| Compound | System | Theory | Result |
|---|---|---|---|
| transition state in the aqueous cleavage of the Ge-Si bond of GeH2(SiH3)-SiH3 (a cluster model of SiGe) by HF2⁻ with NH4⁺ | 3 further explicit waters, etchant at 1 mol/L, its parts already together, direct path with no adduct; at this point: Ge-F forms, Ge-Si breaks and H transfer | B3LYP-D4/C-PCM | Ge-Si distance (bond to the leaving group) 3.210 Å; magnitude of the imaginary frequency 147 cm-1; Ge-F distance (forming bond) 1.885 Å; angle between the forming bond and the bond to the leaving group 163 degrees |
| transition state of the first step in aqueous-phase Ge-Si cleavage of the SiGe model compound Ge(SiH3)(OH)2-SiH3 by H2O | 3 further explicit waters, in pure water, associative path; at this point: Ge-O forms and 2 H transfers | B3LYP-D4/C-PCM | Ge-Si distance (bond to the leaving group) 2.390 Å; magnitude of the imaginary frequency 693 cm-1; Ge-O distance (forming bond) 2.334 Å; angle between the forming bond and the bond to the leaving group 82 degrees |
| 1st intermediate of Ge-Si cleavage by aq. HF2⁻ (Ge(SiH3)(OH)2-SiH3, cluster model for SiGe) | no further explicit waters, etchant at 1 mol/L, associative path; at this point: adduct | B3LYP-D4/C-PCM | Ge-Si distance (bond to the leaving group) 2.395 Å; Ge-F distance (new bond) 1.995 Å; angle between the new bond and the bond to the leaving group 87 degrees |
| third intermediate in the aqueous cleavage of the Ge-Si bond of Ge(OH)2F-SiH3 (a cluster model of SiGe) by HF2⁻ | 3 further explicit waters, etchant at 1 mol/L, associative path; at this point: with the bond broken and a new group on the center | B3LYP-D4/C-PCM | Ge-Si distance (bond to the leaving group) 6.119 Å |